Formula, Space group, System, Functional, Result
Sb2OTe2, -, "atomically thin sheet, biaxially strained in plane by -1.5%", HSE06@PBE, calculated smallest direct gap 1.473 eV
GeSi2C2, R3m, (0001)-plane biaxial strain: +0.8%, PET-MAD-S 1.6 (machine-learned potential), "energy relative to the unstrained cell 1.628 meV/atom; mean in-plane stress, positive in tension 2.624 GPa"